Calculated properties

Y3GaO (space group Pm-3m) was studied in DFT (PBEsol), where its density of states within about 0.2 eV of the Fermi level equals 0.519 states/eV per atom, its shear modulus (Hill average) equals 54.03 GPa, its Young's modulus (Hill average) equals 135.8 GPa, its elastic constant C11 equals 177.4 GPa, its elastic constant C12 equals 50.79 GPa and its elastic constant C44 equals 48.60 GPa.
Within PBEsol+D3(BJ), NaIn3P2Te2 (space group P-4m2) is found to have a volume of 29.6 Å³/atom.
Within SevenNet-0 (machine-learned potential), Sc2HfS4 (space group Cmmm) is found to have a formation energy of -1.80 eV/atom.
Within HSE06 hybrid DFT, RbHS (rubidium hydrogen sulfide) (space group R3m) is found to have a volume of 27.5 Å³/atom.